Compound  Case  Method  Remark  Fraction of the bulk out-of-plane polarization retained at the center of the film [%]
a shorted capacitor of polar (Pca21) Hf0.5Zr0.5O2 (111) between Ru(0001) electrodes  6 cation planes thick, ordered alloy, hcp Ru strained to fit the film, abrupt single-domain model, polarization counted from cubic fluorite, with Sn in place of all the outermost cations at its top interface, polarized away from the top interface  r2SCAN+rVV10  not checked against measurements; the film became distorted at an interface  77
a shorted capacitor of wurtzite ZnO (0001) between Ni(111) electrodes  8 cation planes thick, fcc Ni strained to fit the film, abrupt single-domain model  r2SCAN+rVV10  not checked against measurements; a band edge is near the Fermi level in r2SCAN+rVV10, so carriers may spill into the film  103
short-circuited metal-insulator-metal stack (metal: Mo(110), insulator: wurtzite Al0.67Sc0.33N(0001))  8 cation planes thick, ordered alloy with zigzag chains of the rarer cation, bcc Mo strained to fit the film, single domain, with Ga in place of all the outermost cations at its top interface, polarized away from the top interface  r2SCAN+rVV10  not checked against measurements; an interface reacted  106